{"compound": "In-Ga-Zn oxide (amorphous, 1:4:1 metal atomic ratio)", "system": "Ga atom (bonded to 4 O; 2.34 Å from the defect) at interstitial H (charge +1; as a hydroxyl; nearest metals Ga at 2.3 Å, In at 2.8 Å, Ga at 3.0 Å, Zn at 3.1 Å and Ga at 3.2 Å)", "method": "HSE06 on r²SCAN geometries", "remark": "such values missed their lab check; a learned potential made the glass; includes a lasting rearrangement of the glass", "quadrupole coupling C_Q of ⁷¹Ga [MHz]": 18.7}
{"compound": "zirconium silicate", "space_group": "#141", "system": "Y_Zr defect, charge +1, spin 1, about C1 symmetry, nucleus: Zr with 8 O at 2.06 to 2.31 Å, 7.08 Å from the atom with the most spin", "method": "r²SCAN on HSE06 geometries", "remark": "the isotropic part is numerically unsure by about 3 MHz; the isotropic part lacks core polarization; in a test radical the isotropic part was over 25% off the all-electron value", "isotropic ⁹¹Zr hyperfine coupling a [MHz]": 4.34}
{"compound": "gallium phosphide", "system": "Ga_P defect, charge +1, spin 3/2, about Td symmetry, nucleus: P with 4 Ga at 2.34 to 2.37 Å, 3.88 Å from the atom with the most spin, mean of 12 alike", "method": "HSE", "remark": "the ground state is unsure; the isotropic part lacks core polarization", "principal ³¹P hyperfine value (smallest in size) [MHz]": 9.39, "principal ³¹P hyperfine value (middle in size) [MHz]": 9.43, "principal ³¹P hyperfine value (largest in size) [MHz]": 30.6}
{"compound": "ScAl7N8", "space_group": "Cm", "system": "Gd on Sc's site, an ordered alloy", "method": "r²SCAN", "Bader charge of the Gd atom (defect charge 0) [e]": 1.84}
{"compound": "(101)-oriented SiO2 in the alpha-cristobalite phase with 4.9 surface Cl atoms per nm²", "system": "etch step (*O)3SiCl + HCl(g) → (*O)2SiCl2 + *OH (HCl breaking the Si-O back bond), 1.63 nm² slab model", "method": "rev-vdW-DF2//r²SCAN+rVV10", "remark": "r2SCAN+rVV10 missed its lab check on barriers", "activation barrier (from the adsorbed state) [eV]": 1.50, "transition-state energy (relative to the separated reactants) [eV]": 1.33, "reverse barrier [eV]": 0.51, "overall barrier (largest rise from any state to a later one) [eV]": 1.50}
{"compound": "gas-phase dissociative ionization e⁻ + Hf(NMe2)2 → Hf(NMe2) + NMe2⁺ (rearranged) + 2 e⁻", "method": "B2GP-PLYP-D3(BJ)//ωB97X-D3(BJ)", "remark": "not checked against measurements", "thermochemical threshold energy at 0 K [eV]": 9.75}
{"compound": "SiH2I2* → SiHI2* + H* on NiSi2(111), Si-terminated, 5.2 CH2CHCH2 nm⁻² precoverage", "system": "lateral cell area: 1.15 nm²", "method": "RPBE//rev-vdW-DF2", "remark": "not checked against measurements; the surface itself rearranges; the layer rearranges into a higher form than its reference, and a lower one may exist; the layer has a lower arrangement that the search missed; the search may have missed a lower arrangement of the layer", "reaction energy (each species adsorbed separately) [eV]": 0.95}
{"compound": "PtCu3", "space_group": "#221", "system": "cleavage along the (100) plane, L1₂-ordered", "method": "r²SCAN", "remark": "this method missed its lab check; leaves out plastic flow and lattice trapping", "Griffith mode-I fracture toughness (lowest over the crack front's directions) [MPa m^0.5]": 0.80, "Griffith mode-I fracture toughness (highest over the crack front's directions) [MPa m^0.5]": 0.84}
{"compound": "Ag at the Σ = 5 (310)[001] symmetric tilt grain boundary in bcc W", "system": "solute in place of W, solute density per area 6.3 nm⁻²", "method": "r²SCAN", "remark": "the solute changed the boundary's structure", "shortest Ag-W distance [Å]": 2.59, "shortest Ag-Ag distance [Å]": 3.17, "Bader charge of the Ag solute [e]": -0.48, "expansion normal to the boundary, relative to the clean one [Å]": 0.07}
{"compound": "gaseous SnCl(NH2)3", "system": "name: triamidochlorotin", "method": "G0W0@ωB97X-D3(BJ)//ωB97X-D3(BJ)", "binding energy of occupied level 1 (counted from the highest, with levels of like energy grouped) [eV]": 10.3}
{"compound": "In-Ga-Zn oxide (amorphous, 3:1:1 metal atomic ratio)", "system": "In atom (bonded to 6 O; 3.76 Å from the defect) at interstitial H (charge -1; as a hydroxyl; nearest metals Ga at 2.5 Å, In at 2.7 Å, Ga at 2.7 Å, In at 2.9 Å and Ga at 3.1 Å)", "method": "r²SCAN", "remark": "not checked against measurements; a learned potential made the glass; it may ionize in a larger cell; metals trap two of the electrons, and in HSE06 such forms are almost never as stable as charge +1; includes a lasting rearrangement of the glass; without the cell's charged background, about 0.2 eV higher per unit of positive charge; with the core hole its sign may differ", "initial-state In 1s binding-energy shift (relative to its element's mean in the defect-free film) [eV]": 0.03, "initial-state In 1s binding-energy shift (relative to the same atom without the defect) [eV]": 0.02}
{"compound": "amorphous oxide of Ga and Zn in the atomic ratio 1:2", "system": "Zn atom (bonded to 4 O; 3.60 Å from the defect) at an O vacancy holding two H (charge 0; as two H on metals; the missing O was bonded to 1 Ga and 3 Zn; nearest metals Ga at 1.8 Å, Zn at 2.1 Å, Zn at 2.2 Å, Zn at 3.1 Å and Zn at 3.2 Å)", "method": "LAK on r²SCAN geometries", "remark": "such values missed their lab check; a learned potential made the glass; includes a lasting rearrangement of the glass", "quadrupole coupling C_Q of ⁶⁷Zn [MHz]": -17.4}